Simulation summary

With r2SCAN+rVV10, we obtain for adsorbed HBr on clean AlN(10-10) (not dissociated, surface concentration 1.08E14 cm-2) (remark: at best metastable, as a reacted form is lower in r2SCAN+rVV10) an adsorbate net charge from Bader analysis of -0.04 e and an adsorption-induced vacuum level shift of -0.63 eV. With harmonic transition-state theory on optB88-vdW//rev-vdW-DF2, we obtain for CH3CH* → CH3C* + H* on the Si-terminated (10-11) surface of hexagonal MoSi2 (remark: the same calculation in rev-vdW-DF2 missed its lab check on barriers) a log10 k_fwd (s⁻¹) at 200 °C of 5.2, a log10 k_fwd (s⁻¹) at 300 °C of 6.6, a log10 k_fwd (s⁻¹) at 400 °C of 7.6 and a log10 of the reverse rate constant in s⁻¹ at 300 °C, per site at unit coverages of 7.8. With LDA, we obtain for Pca2₁ Hf0.5Zr0.5O2 with 12.5% Er on cation sites, compensated by vacancies on 3.12% of O sites (cell and ions relaxed to zero stress, single Hf14Zr14Er4O62 SQS cell) a tr(ε^S)/3 (static, relative) of 24.9, an ε11^S (static, a = long axis) of 20.8, a static relative permittivity εr along the b axis at constant strain of 24.9 and a clamped static relative permittivity along the polar axis c of 29.0. With harmonic transition-state theory on r2SCAN+rVV10//rev-vdW-DF2, we obtain for the elementary step SiHN(C(CH3)(NCH(CH3)2))(CH(CH3)2)* → SiH* + iPr-AMD* over Cu(111) (iPr-amd: N,N'-diisopropylacetamidinate) (remark: the same calculation in rev-vdW-DF2 missed its lab check on barriers) a log10 k_fwd (s⁻¹) at 200 °C of 7.5, a log10 k_fwd (s⁻¹) at 300 °C of 8.4, a log10 k_fwd (s⁻¹) at 400 °C of 9.0 and a log10 of the reverse rate constant in s⁻¹ at 300 °C, per site at unit coverages of 9.6.